Calculated properties

crystal & symmetry & case & theory & remark & surface energy [J m⁻²] \\
\hline
YAgS$_{2}$(11$\bar{2}$0) & P3m1, No. 156 & 6.0 Å film & r2SCAN & - & 0.71 \\
V3Mo2Rh & P4/mmm & (110) surface, 4.3 Å film & HSE06 & doubtful: it includes the strain energy of another functional's geometry & 2.76 \\
Ti2TaSb & P4/mmm & (110) surface, 7.3 Å film & SOGGA & doubtful: it includes the strain energy of another functional's geometry & 1.80 \\
K4InBr5 & I4/m & (001) surface, 13.1 Å film & WC & doubtful: it includes the strain energy of another functional's geometry & 0.10 \\
Zn$_{2}$SiF$_{8}$(100) & C2/m, No. 12 & 8.7 Å film & PET-MAD-S 1.6 (machine-learned potential) & - & 0.59 \\
Sr$_{2}$RuH$_{6}$(111) & Fm$\bar{3}$m, No. 225 & 13.0 Å film & HISS+SOC & doubtful: it includes the strain energy of another functional's geometry & 0.51 \\
CaC$_{4}$O$_{4}$(110) & I4$_{1}$/amd, No. 141 & 9.7 Å film & PBEsol & - & 0.36 \\
In2AlAs3 & C2 & (100) surface, 6.3 Å film & HSE06 & - & 0.68 \\
Mg$_{2}$Ag$_{3}$In(010) & Cmmm, No. 65 & 13.9 Å film & r2SCAN & - & 0.73 \\
Pd$_{3}$Ag(111) & Pm$\bar{3}$m, No. 221 & 9.0 Å film & SevenNet-0 (machine-learned potential) & - & 1.22 \\
Zr$_{2}$Ga(11$\bar{2}$0) & P6$_{3}$/mmc, No. 194 & 9.6 Å film & r2SCAN+rVV10 & - & 1.91 \\
TaRh(101) & P4/mmm, No. 123 & 9.1 Å film & PET-OMAD-S (machine-learned potential) & doubtful: the cells may differ in a second way, such as a distortion that only some of them made, so their differences needn't come from the stated change & 2.35 \\
Ag$_{8}$Sn(001) & I4/mmm, No. 139 & 4.1 Å film & r2SCAN & - & 0.95 \\
Ca$_{4}$BiTe$_{2}$Br(100) & I4/mmm, No. 139 & 6.3 Å film & HISS+SOC & doubtful: it includes the strain energy of another functional's geometry & 0.31 \\
La$_{2}$PdGa$_{10}$(101) & I4/mmm, No. 139 & 4.3 Å film & HSE06 & doubtful: it includes the strain energy of another functional's geometry & 0.96 \\
ScTiCu$_{4}$Al$_{2}$(110) & I4$_{1}$/amd, No. 141 & 10.7 Å film & LDA & doubtful: it includes the strain energy of another functional's geometry & 2.20 \\
MoPt$_{3}$(110) & Pmmm, No. 47 & 9.0 Å film & PBEsol & - & 2.09 \\
ordered KTe$_{0.5}$Se$_{1.5}$(001) & P2$_{1}$/c, No. 14 & 12.5 Å film & PET-OMAD-S (machine-learned potential) & - & 0.11 \\
InSn(110) & I4$_{1}$/amd, No. 141 & 6.9 Å film & PBEsol & - & 0.42 \\
ZrNb$_{4}$Mn$_{5}$(110) & P4/mmm, No. 123 & 8.6 Å film & PBEsol & - & 2.70 \\
Bi$_{2}$O$_{2}$Se(100) & C2/c, No. 15 & 12.4 Å film & HSE06 & - & 0.12 \\
Cr$_{2}$SbTe$_{6}$(11$\bar{2}$0) & P$\bar{3}$1m, No. 162 & 10.5 Å film & HSE06 & not the ground state; doubtful: it includes the strain energy of another functional's geometry & 0.49 \\
Mn$_{2}$Fe$_{3}$(100) & C2/m, No. 12 & 17.2 Å film & MEAM (force field) & - & 1.86 \\
ordered ScTe$_{0.5}$Se$_{0.5}$(11$\bar{2}$0) & P$\bar{6}$m2, No. 187 & 9.7 Å film & r2SCAN+SOC & doubtful: it includes the strain energy of another functional's geometry & 0.80 \\
Ga5Ge & Cmmm & (100) surface, 11.7 Å film & LDA & - & 0.59 \\
CsK$_{2}$Au$_{2}$(100) & Cmc2$_{1}$, No. 36 & 7.7 Å film & HSE06 & doubtful: it includes the strain energy of another functional's geometry & 0.14 \\
La2AgCu & P4/mmm & (110) surface, 13.1 Å film & mBEEF & doubtful: it includes the strain energy of another functional's geometry & 0.75 \\
Sc$_{3}$Ga$_{4}$Ge$_{2}$(10$\bar{1}$0) & P$\bar{6}$2m, No. 189 & 17.8 Å film & PBEsol & - & 1.10 \\
CdHgS2 & P-4m2 & (100) surface, 10.4 Å film & r2SCAN & - & 0.36 \\
Hf$_{2}$InN(11$\bar{2}$0) & R3m, No. 160 & 6.4 Å film & HSE06 & doubtful: it includes the strain energy of another functional's geometry & 1.78 \\
Ti3Ru & P4/mmm & (110) surface, 8.6 Å film & WC & doubtful: it includes the strain energy of another functional's geometry & 2.20 \\
CaMgIn & Pnma & (001) surface, 13.1 Å film & HSE06 & doubtful: it includes the strain energy of another functional's geometry & 0.82 \\